Relaxed structures from a DFT study of interstitial H near the interface of SiO2 on relaxed Si0.75Ge0.25(001)

They can include metastable forms and reference structures, such as a clean host or a free molecule. Learned potentials proposed many of the starting structures, and made any amorphous part.

A periodic cell (Ge48H9O144Si224, net moment 1 μB), relaxed in HSE06:
425
Lattice="10.9898 10.9898 0 -10.9898 10.9898 0 0.0872 0.6446 30.3031" pbc="T T T"
H -8.269 8.342 0.048
H 2.708 8.349 0.043
O -0.394 5.28 0.147
O -0.381 16.267 0.155
O -0.078 0.359 0.319
O -0.089 11.355 0.33
O -5.7 9.121 0.441
O 5.291 9.118 0.423
O -7.478 10.939 0.401
O 3.511 10.937 0.413
Ge 6.591 12.211 0.535
Ge 1.701 7.324 0.551
Ge -4.391 12.2 0.551
Ge 1.71 18.31 0.556
Si 4.676 4.717 0.721
Si -4.428 6.267 0.746
Si 4.677 15.708 0.723
Si -4.428 17.256 0.747
Si 0.952 1.527 0.823
Si -1.138 10.192 0.807
Si 9.856 10.192 0.795
Si 0.947 12.519 0.83
Si -1.506 4.373 0.901
Si -1.496 15.365 0.909
Si -5.228 8.234 1.741
Si 5.758 8.239 1.73
Si -8.261 11.389 1.804
Si 2.724 11.393 1.81
Si 2.852 5.705 1.89
Si 0.092 8.499 1.942
Si -5.412 13.901 1.943
Si 5.576 13.903 1.945
Si 2.858 16.693 1.902
Si 0.096 19.488 1.938
Si 8.193 11.221 2.038
Si -2.798 11.205 2.064
Si -0.18 2.969 2.166
Si -0.166 13.963 2.187
Si -2.794 5.665 2.276
Si -2.791 16.656 2.276
Si 1.411 4.338 3.244
Si -6.799 7.115 3.238
Si 4.183 7.122 3.222
Si -9.46 9.828 3.238
Si 1.525 9.832 3.242
Si -1.325 7.159 3.333
Si -4.053 9.669 3.281
Si 6.937 9.691 3.253
Si -6.864 12.61 3.264
Si 4.125 12.614 3.27
Si 1.433 15.326 3.275
Si -1.319 18.149 3.329
Si -1.476 1.566 3.475
Si -4.076 4.159 3.471
Si -1.475 12.558 3.483
Si -4.079 15.152 3.467
Si 2.754 2.978 4.627
Si 2.843 8.467 4.648
Ge -5.497 11.114 4.599
Ge 5.495 11.119 4.594
Ge 0.057 0.15 4.661
Ge -5.497 5.66 4.679
Ge 0.037 5.7 4.665
Ge 5.483 5.668 4.662
Si -8.145 8.465 4.65
Si -2.666 8.46 4.74
Si 8.325 8.489 4.702
Ge 0.056 11.144 4.668
Si 2.786 13.968 4.672
Ge 0.039 16.691 4.674
Si -2.725 2.914 4.885
Si -2.731 13.906 4.885
Si 4.07 4.317 6.042
Ge 6.924 7.091 6.035
Ge 1.427 1.588 6.066
Si -1.317 4.322 6.121
Ge -4.054 7.045 6.086
Ge 1.441 7.104 6.061
Si -6.836 9.794 6.075
Si -1.317 9.803 6.117
Si 4.151 9.802 6.068
Si 9.676 9.797 6.108
Ge -4.131 12.483 6.135
Ge 6.861 12.48 6.133
Ge 1.425 12.58 6.078
Si -1.324 15.309 6.124
Si 4.123 15.296 6.099
Ge 1.451 18.088 6.07
Si -5.46 8.446 7.442
Si 5.524 8.455 7.434
Si -8.185 11.163 7.449
Si -5.584 13.919 7.383
Si -2.692 16.72 7.417
Si 0.044 2.95 7.465
Si -2.684 5.668 7.484
Si 2.779 5.686 7.455
Si 0.041 8.445 7.479
Si -2.684 11.148 7.494
Si 8.311 11.143 7.481
Si 2.808 11.167 7.453
Si 0.043 13.948 7.478
Si 5.493 13.923 7.467
Si 2.792 16.671 7.466
Si 0.039 19.426 7.479
Si -4.321 15.49 8.537
Si -1.331 1.573 8.806
Si 1.429 4.297 8.804
Si -6.832 7.075 8.794
Si -1.344 7.071 8.822
Si 4.127 7.103 8.78
Si -9.544 9.787 8.816
Si -4.06 9.772 8.809
Si 1.461 9.779 8.816
Si 6.926 9.777 8.8
Si -1.27 12.507 8.813
Si -6.861 12.565 8.819
Si 4.138 12.561 8.823
Si 1.44 15.284 8.816
Si 6.93 15.259 8.804
Si -1.353 18.056 8.825
H -3.387 14.587 9.524
Si -2.675 2.931 10.18
Ge 0.02 5.646 10.182
Ge 5.462 5.716 10.164
Si -8.169 8.43 10.19
Si -2.709 8.435 10.183
Si 2.812 8.437 10.191
Ge 0.088 11.138 10.211
Ge -5.439 11.176 10.177
Ge 5.546 11.17 10.183
Si -8.194 13.943 10.179
Si 2.808 13.939 10.19
Ge 0.022 16.631 10.183
Ge 5.523 16.653 10.162
Si -2.714 19.429 10.175
Ge 0.051 22.159 10.192
Si -2.4 13.67 10.464
Si -1.355 20.768 11.543
Si -1.343 4.268 11.591
Ge 1.444 7.023 11.581
Ge -4.077 7.06 11.587
Si -6.807 9.787 11.569
Si -1.351 9.771 11.555
Si 4.183 9.779 11.57
Ge -9.537 12.59 11.615
Ge 1.468 12.586 11.629
Ge 6.955 12.573 11.61
Si -6.837 15.275 11.563
Si 4.156 15.285 11.572
Ge -4.067 18.041 11.579
Ge 1.444 18.014 11.583
Ge -4.041 12.506 11.688
Si -1.255 15.261 11.681
Si -2.702 5.646 12.935
Si -0.009 8.39 12.89
Si -8.12 11.174 12.938
Si 2.881 11.167 12.949
Si -2.7 16.628 12.942
Si -0.013 19.385 12.882
Si 0.045 2.969 13.003
Si 2.797 5.599 12.978
Si -5.483 8.422 12.977
Si 5.51 8.414 12.968
Si -2.638 11.104 13.011
Si 8.341 11.146 12.96
Si -5.431 14.003 12.957
Si 5.556 13.998 12.953
Si 2.798 16.592 12.987
Si 0.102 13.952 13.065
Si 1.392 9.776 14.132
Si 1.389 20.768 14.125
Si -1.325 6.972 14.276
Si 4.084 7.047 14.298
Si -4.005 9.699 14.31
Si 6.986 9.726 14.271
Si -6.726 12.582 14.285
Si -1.316 12.572 14.336
Si 4.273 12.581 14.293
Si 9.663 12.578 14.319
Si -1.323 17.966 14.274
Si 4.081 18.042 14.304
Si 1.45 4.264 14.419
Si -4.102 15.386 14.36
Si 6.886 15.388 14.35
Si 1.493 15.255 14.465
Si 2.648 8.416 15.56
Ge 0.103 11.132 15.63
Ge -5.299 11.162 15.644
Ge 5.698 11.16 15.642
Si -2.693 13.995 15.632
Si 8.293 13.999 15.624
Si -2.641 19.354 15.637
Si 2.642 19.413 15.56
Ge 0.093 22.127 15.613
Si -2.635 8.341 15.663
Si -8.148 13.814 15.729
Ge 0.065 5.712 15.802
Ge 5.472 5.813 15.782
Si 2.876 13.81 15.761
Ge 0.07 16.706 15.805
Ge 5.476 16.802 15.78
Ge 3.768 10.141 16.691
Ge -7.234 10.151 16.691
Si -0.859 9.335 16.839
Si -8.964 11.817 16.822
Si 2.042 11.809 16.833
Si -0.865 20.333 16.828
Si 0.877 7.689 16.959
Si -3.879 12.563 17.002
Si 7.118 12.563 16.997
Si 0.871 18.688 16.959
Si -4.088 7.225 17.144
Si 6.901 7.242 17.131
Si -6.785 15.223 17.066
Si 4.233 15.226 17.088
Ge -1.231 4.123 17.172
Ge -1.226 15.115 17.172
H -0.224 3.058 17.622
H -0.219 14.051 17.625
O -2.649 11.954 17.929
O 8.356 11.963 17.921
O -3.463 6.084 18.113
H -7.045 9.749 18.144
H 3.961 9.738 18.143
O -3.442 17.096 18.089
O 3.27 5.058 18.177
O -4.662 8.371 18.182
O 6.333 8.382 18.179
O 3.291 16.057 18.189
Si -5.527 13.614 18.254
Si 5.484 13.612 18.27
O -1.255 9.772 18.384
O -1.257 20.765 18.376
O -9.148 11.68 18.484
O 1.861 11.666 18.495
O 1.101 7.582 18.61
O 1.094 18.584 18.609
O -6.655 12.49 18.655
O 4.349 12.493 18.668
Si -2.256 5.392 18.928
Si -2.255 16.388 18.918
Si -2.153 10.927 19.069
Si 8.844 10.935 19.064
O 0.866 5.101 19.306
O 0.878 16.099 19.298
O 2.243 2.958 19.398
Si 2.362 4.533 19.411
O -1.239 6.562 19.434
Si -8.089 12.496 19.4
Si 2.911 12.501 19.404
O 2.244 13.95 19.375
Si 2.369 15.524 19.41
O -1.236 17.548 19.442
Si -4.526 9.04 19.65
Si 6.469 9.053 19.646
Si 0.359 6.596 19.657
O -3.502 10.279 19.68
O 7.49 10.294 19.673
O -4.927 14.13 19.665
O 6.104 14.103 19.681
Si 0.363 17.59 19.655
O -5.98 9.567 20.162
O 5.016 9.58 20.16
O -1.276 11.686 20.213
O 9.724 11.689 20.209
O -2.928 15.704 20.23
O -2.912 4.712 20.251
Si -4.378 15.188 20.731
Si 6.629 15.174 20.747
O 2.967 4.934 20.841
O -4.006 7.97 20.762
O 6.991 7.985 20.759
O 2.968 15.907 20.849
O -5.456 16.384 20.848
O 3.806 7.387 20.888
O -7.837 12.04 20.915
O 3.156 12.067 20.927
O 5.535 16.356 20.858
O 3.812 18.358 20.894
O 0.741 6.914 21.186
O 0.748 17.903 21.185
Si 4.112 5.892 21.41
Si -6.787 8.855 21.381
Si 4.206 8.87 21.378
Si 4.116 16.863 21.418
Si -0.709 11.317 21.688
Si 10.283 11.314 21.686
O -8.105 9.654 21.836
O 2.89 9.672 21.831
O -1.019 9.75 21.886
O -10.111 11.481 21.938
O 0.878 11.487 21.93
O -1.02 20.736 21.873
Si -8.531 11.2 22.099
Si 2.458 11.214 22.099
O -4.222 14.425 22.133
O 6.788 14.416 22.152
Si -4.255 8.026 22.366
Si 6.739 8.038 22.363
O -5.717 8.697 22.608
O 5.275 8.707 22.604
Si 0.438 6.655 22.747
Si 0.439 17.644 22.745
O -1.496 12.161 22.81
O 9.489 12.153 22.808
O -4.144 17.538 22.949
O 4.037 5.845 23.017
O -4.151 6.538 22.955
O 4.035 16.821 23.025
O -0.063 5.169 23.142
O -0.854 7.516 23.136
O -3.155 8.917 23.116
O 7.838 8.926 23.118
O -0.063 16.158 23.142
O -0.857 18.502 23.127
Si -1.551 8.942 23.164
Si -1.547 19.933 23.157
O 1.757 6.997 23.624
O -7.984 11.598 23.563
O 2.996 11.606 23.568
O 1.757 17.986 23.623
O -5.968 13.208 23.745
O 5.021 13.208 23.749
Si -4.621 14.073 23.651
Si 6.375 14.062 23.666
Si 3.098 6.328 24.244
Si -1.901 12.845 24.213
Si 9.089 12.836 24.213
Si 3.095 17.316 24.247
O -3.471 13.144 24.262
O 7.516 13.12 24.276
O -1.09 3.206 24.364
Si -0.956 4.791 24.443
Si -3.95 5.871 24.413
O -1.076 14.196 24.377
Si -0.955 15.782 24.445
Si -3.951 16.866 24.405
O -4.765 15.467 24.468
O 6.236 15.456 24.482
O -2.391 16.509 24.546
O -1.123 20.562 24.543
O -2.388 5.527 24.551
O -1.144 9.569 24.557
Si -7.041 12.383 24.619
Si 3.943 12.386 24.622
O 2.772 5.042 25.145
O 3.891 7.401 25.153
O 2.762 16.036 25.153
O 3.89 18.391 25.152
O -7.949 13.45 25.411
O 3.038 13.454 25.414
O -4.512 6.93 25.51
O -1.59 11.931 25.497
O 9.421 11.929 25.496
O -4.509 17.926 25.505
O -6.343 11.43 25.738
O 4.64 11.428 25.738
O -0.173 5.181 25.793
Si -0.936 10.506 25.81
O -0.175 16.184 25.793
Si -0.918 21.491 25.803
O 0.66 10.637 26.014
O 0.677 21.62 26.01
Si 3.15 3.87 26.172
Si -5.87 7.522 26.204
Si 5.122 7.522 26.204
Si 3.145 14.862 26.177
O -5.768 9.064 26.683
O 5.217 9.063 26.687
O -6.4 15.066 26.872
O 4.586 15.071 26.873
Si -6.497 10.468 27.046
Si 4.482 10.466 27.044
O -1.606 9.856 27.131
O -1.59 20.833 27.12
O 2.9 10.248 27.301
O -8.078 10.254 27.309
O 2.141 3.872 27.404
Si -0.432 5.119 27.375
Si -9.558 10.845 27.419
Si 1.423 10.845 27.419
O 2.141 14.862 27.413
Si -0.432 16.11 27.375
O 4.863 6.609 27.512
O 4.853 17.604 27.515
O -1.925 5.64 27.729
O -1.924 16.63 27.733
O -9.647 12.404 27.765
O 1.346 12.404 27.769
O -0.291 14.585 27.947
O -0.289 3.597 27.955
O 0.651 6.129 28.048
Si -5.862 16.078 28.008
Si 5.122 16.083 28.008
O -4.298 15.703 28.144
O 6.687 15.712 28.136
O 0.655 17.113 28.052
Si 1.165 2.928 28.247
Si 1.161 13.918 28.249
O -5.925 11.084 28.449
O 5.048 11.091 28.446
O 0.61 10.011 28.54
O 0.62 20.996 28.537
Si -0.949 9.538 28.568
Si -0.938 20.521 28.562
Si -3.058 5.439 28.857
O -0.915 7.985 28.948
Si -3.053 16.422 28.863
O -0.906 18.971 28.953
Si 0.288 6.976 29.382
Si 0.297 17.962 29.387
O -3.625 6.816 29.536
O -6.567 15.928 29.456
O 4.422 15.93 29.459
O -3.621 17.8 29.538
H -3.587 13.381 29.625
H 7.37 13.402 29.599
O -1.759 10.317 29.721
O 9.238 10.316 29.709
O 1.543 2.995 29.807
O 1.531 13.987 29.811
O -2.451 4.487 30.034
O -2.437 15.474 30.04
Si -5.923 11.216 30.09
Si 5.061 11.219 30.086

A periodic cell (Ge48H9O144Si224, charge -1), relaxed in HSE06:
425
Lattice="10.9898 10.9898 0 -10.9898 10.9898 0 0.0872 0.6446 30.3031" pbc="T T T"
H -8.273 8.338 0.045
O -0.384 5.271 0.144
H 2.716 8.338 0.054
O -0.384 16.261 0.146
O -0.088 0.361 0.318
O -0.08 11.348 0.323
O -5.699 9.109 0.431
O 5.295 9.112 0.433
O -7.478 10.931 0.405
O 3.514 10.932 0.413
Ge 1.709 7.315 0.568
Ge -4.39 12.194 0.556
Ge 6.599 12.198 0.551
Ge 1.711 18.305 0.563
Si 4.683 4.712 0.728
Si -4.422 6.256 0.746
Si 4.687 15.698 0.721
Si 0.949 1.522 0.825
Si -1.132 10.189 0.808
Si 9.857 10.187 0.803
Si 0.952 12.513 0.833
Si -4.422 17.25 0.755
Si -1.495 4.368 0.906
Si -1.493 15.359 0.914
Si -5.223 8.223 1.734
Si 5.761 8.23 1.742
Si -8.265 11.385 1.805
Si 2.728 11.384 1.814
Si 2.864 5.697 1.907
Si 0.096 8.495 1.949
Si 2.868 16.683 1.898
Si 0.095 19.484 1.943
Si -5.411 13.895 1.95
Si 5.58 13.894 1.951
Si -2.792 11.2 2.066
Si 8.196 11.203 2.059
Si -0.166 2.967 2.18
Si -0.161 13.957 2.188
Si -2.787 5.658 2.277
Si -2.787 16.649 2.283
Si -6.794 7.11 3.235
Si 4.195 7.111 3.244
Si -9.458 9.824 3.242
Si 1.432 4.328 3.27
Si -1.318 7.15 3.339
Si -4.049 9.654 3.27
Si 6.942 9.669 3.276
Si 1.528 9.828 3.251
Si -6.864 12.598 3.268
Si 4.13 12.604 3.277
Si 1.445 15.321 3.269
Si -1.312 18.139 3.337
Si -1.47 1.562 3.482
Si -4.071 4.154 3.475
Si -1.478 12.56 3.488
Si -4.071 15.141 3.475
Ge -5.495 11.092 4.583
Ge 5.496 11.106 4.606
Ge 0.061 0.147 4.668
Si 2.785 2.971 4.662
Ge -5.495 5.656 4.682
Ge 0.047 5.697 4.676
Ge 5.498 5.656 4.687
Si -8.144 8.457 4.652
Si -2.662 8.456 4.74
Si 2.847 8.463 4.657
Si 8.328 8.459 4.731
Ge 0.054 11.143 4.673
Si 2.787 13.96 4.673
Ge 0.047 16.673 4.669
Si -2.722 2.91 4.89
Si -2.732 13.901 4.901
Ge 1.432 1.583 6.077
Si -1.314 4.319 6.127
Si 4.101 4.308 6.091
Ge -4.054 7.045 6.088
Ge 1.452 7.099 6.076
Ge 6.931 7.068 6.085
Si -6.836 9.789 6.069
Si -1.318 9.799 6.122
Si 4.153 9.792 6.084
Si 9.679 9.792 6.114
Ge -4.15 12.461 6.115
Ge 6.863 12.476 6.138
Ge 1.424 12.58 6.087
Si -1.321 15.317 6.126
Si 4.121 15.294 6.1
Ge 1.448 18.082 6.064
Si -5.461 8.448 7.443
Si -5.545 13.894 7.429
Si 0.048 2.95 7.472
Si -2.683 5.668 7.487
Si 2.795 5.691 7.473
Si 0.045 8.444 7.482
Si 5.515 8.439 7.454
Si 8.311 11.138 7.487
Si -8.179 11.159 7.454
Si -2.687 11.155 7.484
Si 2.804 11.161 7.456
Si 0.033 13.946 7.477
Si 5.491 13.92 7.469
Si -2.651 16.716 7.458
Si 2.787 16.671 7.466
Si 0.052 19.433 7.481
H -2.863 14.069 7.653
Si -3.825 15.026 8.578
Si -1.332 1.572 8.809
Si 1.439 4.295 8.81
Si 4.188 7.039 8.823
Si -6.837 7.078 8.79
Si -1.344 7.072 8.825
Si -9.54 9.79 8.816
Si -4.06 9.779 8.803
Si 1.457 9.778 8.829
Si 6.926 9.769 8.806
Si -6.868 12.562 8.823
Si -1.346 12.575 8.818
Si 4.133 12.559 8.824
Si 1.43 15.283 8.812
Si 6.927 15.259 8.805
Si -1.34 18.084 8.83
Ge -5.358 16.53 10.035
Si -2.677 2.932 10.182
Ge 0.023 5.647 10.182
Si -8.173 8.432 10.191
Si -2.712 8.442 10.178
Si 2.833 8.412 10.179
Ge -5.44 11.183 10.182
Ge 0.051 11.168 10.176
Ge 5.542 11.167 10.182
Si 2.798 13.942 10.186
Si -8.182 13.953 10.193
Ge 0.01 16.634 10.184
Ge 5.518 16.656 10.16
Si -2.724 19.424 10.191
Ge 0.052 22.16 10.195
Si -2.639 13.899 10.257
Si -1.351 9.785 11.542
Si -6.809 15.321 11.532
Ge -4.115 18.013 11.543
Si -1.364 20.773 11.544
Si -1.345 4.272 11.59
Ge 1.446 7.027 11.581
Ge -4.082 7.066 11.582
Si -6.812 9.793 11.566
Si 4.175 9.777 11.568
Ge -9.539 12.598 11.613
Ge -4.043 12.574 11.643
Ge 1.447 12.584 11.613
Ge 6.949 12.574 11.61
Si -1.335 15.268 11.632
Si 4.147 15.287 11.567
Ge 1.434 18.017 11.578
Si -2.708 5.651 12.931
Si -0.016 8.398 12.878
Si -8.126 11.18 12.938
Si 2.866 11.173 12.936
Si -5.458 14.016 12.947
Si 5.548 14.002 12.949
Si -2.718 16.657 12.932
Si -0.02 19.392 12.881
Si 0.041 2.973 13.004
Si 2.803 5.597 12.966
Si -5.491 8.429 12.971
Si 5.509 8.409 12.955
Si -2.652 11.14 12.97
Si 8.335 11.15 12.963
Si 0.057 13.962 13.017
Si 2.789 16.599 12.98
Si 1.383 9.781 14.125
Si 1.383 20.774 14.123
Si -1.333 6.985 14.268
Si 4.075 7.054 14.292
Si -4.012 9.729 14.281
Si 6.973 9.729 14.265
Si -6.736 12.596 14.284
Si -1.33 12.582 14.32
Si 4.257 12.586 14.284
Si 9.657 12.583 14.319
Si -4.114 15.395 14.345
Si 6.878 15.393 14.347
Si -1.34 17.98 14.27
Si 4.074 18.048 14.3
Si 1.448 4.274 14.413
Si 1.454 15.26 14.429
Si -2.648 8.365 15.642
Si 2.639 8.423 15.555
Ge 0.09 11.141 15.616
Ge -5.308 11.173 15.635
Ge 5.687 11.167 15.634
Si -2.707 14.004 15.62
Si 8.285 14.004 15.623
Si -2.651 19.366 15.639
Si 2.635 19.417 15.559
Ge 0.088 22.131 15.613
Si -8.16 13.822 15.732
Si 2.844 13.819 15.737
Ge 0.058 5.722 15.793
Ge 5.465 5.819 15.776
Ge 0.055 16.715 15.793
Ge 5.467 16.809 15.778
Ge -7.239 10.157 16.688
Ge 3.755 10.152 16.685
Si -0.869 9.345 16.828
Si -8.97 11.822 16.823
Si 2.025 11.817 16.823
Si -0.872 20.338 16.829
Si 0.867 7.698 16.953
Si -3.884 12.57 16.994
Si 7.107 12.568 16.994
Si 0.863 18.689 16.955
Si -4.095 7.243 17.132
Si 6.891 7.248 17.127
Si -6.792 15.231 17.064
Si 4.208 15.229 17.07
Ge -1.238 4.134 17.162
Ge -1.239 15.123 17.16
H -0.233 3.072 17.623
H -0.232 14.063 17.622
O -2.656 11.967 17.932
O 8.338 11.969 17.931
O -3.46 6.111 18.106
H -7.05 9.755 18.141
H 3.946 9.753 18.139
O -3.453 17.109 18.098
O 3.271 5.061 18.189
O -4.668 8.386 18.178
O 6.322 8.389 18.178
Si -5.532 13.62 18.246
O 3.277 16.054 18.188
Si 5.465 13.619 18.253
O -1.265 9.779 18.376
O -1.26 20.773 18.379
O -9.152 11.681 18.488
O 1.844 11.678 18.488
O 1.09 7.589 18.607
O 1.088 18.582 18.609
O -6.66 12.497 18.657
O 4.336 12.496 18.66
Si -2.262 5.402 18.917
Si -2.262 16.393 18.913
Si -2.157 10.935 19.064
Si 8.836 10.938 19.066
O 0.864 5.107 19.312
O 0.868 16.098 19.309
O 2.234 2.961 19.406
Si 2.358 4.535 19.416
O -1.245 6.564 19.444
Si -8.093 12.5 19.4
Si 2.9 12.5 19.399
O 2.237 13.951 19.395
Si 2.362 15.525 19.413
O -1.243 17.551 19.447
Si -4.528 9.05 19.646
Si 6.463 9.054 19.645
Si 0.355 6.602 19.655
O -3.503 10.289 19.684
O 7.488 10.292 19.683
O -4.931 14.132 19.662
O 6.071 14.124 19.669
Si 0.356 17.591 19.656
O -2.926 4.716 20.236
O -5.98 9.577 20.166
O 5.012 9.582 20.167
O -1.274 11.687 20.212
O 9.716 11.692 20.214
O -2.932 15.706 20.228
Si -4.38 15.187 20.727
Si 6.616 15.183 20.734
O -4.008 7.978 20.758
O 6.983 7.982 20.758
O 2.964 15.916 20.849
O 2.961 4.932 20.85
O 3.803 7.385 20.89
O -7.837 12.045 20.916
O 3.153 12.053 20.919
O -5.459 16.38 20.857
O 5.532 16.373 20.86
O 3.805 18.369 20.892
O 0.74 6.921 21.186
O 0.743 17.907 21.187
Si 4.109 5.89 21.414
Si -6.787 8.863 21.382
Si 4.203 8.867 21.381
Si 4.11 16.874 21.416
Si -0.708 11.316 21.686
Si 10.281 11.317 21.687
O -8.104 9.66 21.842
O 2.886 9.665 21.839
O -1.013 9.748 21.884
O -10.112 11.486 21.937
O 0.878 11.489 21.936
O -1.018 20.739 21.881
Si -8.532 11.207 22.099
Si 2.458 11.211 22.099
O -4.218 14.42 22.129
O 6.778 14.418 22.136
Si -4.253 8.033 22.361
Si 6.736 8.034 22.36
O -5.717 8.698 22.608
O 5.272 8.7 22.607
Si 0.434 6.655 22.744
Si 0.435 17.645 22.745
O -1.498 12.157 22.809
O 9.493 12.158 22.811
O -4.14 6.545 22.949
O -4.139 17.536 22.948
O 4.034 5.849 23.021
O 4.033 16.832 23.023
O -0.067 5.168 23.138
O -0.861 7.511 23.134
O -3.154 8.926 23.111
O 7.834 8.927 23.112
O -0.066 16.159 23.142
O -0.861 18.503 23.132
Si -1.55 8.943 23.161
Si -1.551 19.933 23.159
O 1.751 6.996 23.627
O -7.989 11.604 23.566
O 3.002 11.606 23.566
Si -4.619 14.07 23.646
O 1.752 17.987 23.628
O -5.964 13.202 23.741
O 5.028 13.203 23.745
Si 6.374 14.069 23.653
Si 3.093 6.33 24.247
Si -1.899 12.841 24.213
Si 9.093 12.842 24.216
Si 3.093 17.318 24.248
O -3.468 13.144 24.262
O 7.524 13.143 24.27
O -1.07 3.203 24.378
Si -0.952 4.79 24.444
Si -3.95 5.873 24.406
O -1.072 14.191 24.376
Si -0.954 15.779 24.447
Si -3.952 16.862 24.404
O -2.391 5.512 24.549
O -4.768 15.464 24.462
O 6.225 15.464 24.466
O -2.393 16.502 24.549
O -1.139 9.566 24.554
Si -7.039 12.384 24.619
Si 3.95 12.385 24.62
O -1.137 20.559 24.55
O 2.77 5.043 25.148
O 3.886 7.403 25.157
O 2.766 16.034 25.151
O 3.889 18.391 25.156
O -7.941 13.454 25.412
O 3.045 13.455 25.41
O -4.511 6.933 25.503
O -1.59 11.926 25.495
O 9.407 11.927 25.498
O -4.513 17.922 25.501
O -6.341 11.428 25.736
O 4.647 11.43 25.738
O -0.169 5.197 25.788
Si -0.931 10.502 25.809
O -0.174 16.182 25.793
Si -0.928 21.491 25.808
O 0.665 10.638 26.009
O 0.668 21.622 26.007
Si 3.155 3.873 26.175
Si -5.868 7.52 26.204
Si 5.122 7.521 26.204
Si 3.153 14.862 26.176
O -5.768 9.062 26.682
O 5.223 9.064 26.681
O -6.394 15.074 26.871
O 4.597 15.07 26.865
Si -6.5 10.466 27.046
Si 4.489 10.466 27.046
O -1.597 9.848 27.129
O -1.596 20.835 27.126
O -8.082 10.25 27.295
O 2.906 10.248 27.292
O 2.149 3.871 27.409
Si -0.424 5.123 27.373
Si -9.56 10.845 27.414
Si 1.429 10.845 27.415
O 2.153 14.86 27.414
Si -0.428 16.109 27.378
O 4.866 6.613 27.515
O 4.864 17.599 27.513
O -1.918 5.64 27.727
O -1.921 16.625 27.735
O -9.641 12.405 27.755
O 1.353 12.404 27.76
O -0.284 3.596 27.939
O -0.282 14.583 27.945
O 0.661 6.126 28.049
Si -5.858 16.081 28.013
Si 5.135 16.077 28.006
O 0.66 17.114 28.049
O -4.294 15.706 28.142
O 6.7 15.706 28.13
Si 1.167 2.927 28.245
Si 1.17 13.916 28.251
O -5.932 11.082 28.449
O 0.62 10.009 28.534
O 5.053 11.083 28.45
O 0.618 21 28.534
Si -0.938 9.533 28.569
Si -0.939 20.521 28.567
Si -3.047 5.431 28.858
O -0.901 7.98 28.947
Si -3.049 16.42 28.869
O -0.901 18.969 28.946
Si 0.302 6.972 29.388
Si 0.301 17.96 29.388
O -3.616 6.808 29.534
O -6.564 15.929 29.459
O 4.434 15.918 29.454
O -3.617 17.798 29.542
H -3.596 13.377 29.623
H 7.392 13.379 29.617
O -1.749 10.313 29.719
O 9.238 10.312 29.715
O 1.536 2.991 29.805
O 1.541 13.978 29.811
O -2.435 4.478 30.032
O -2.435 15.467 30.042
Si -5.923 11.21 30.094
Si 5.066 11.211 30.094
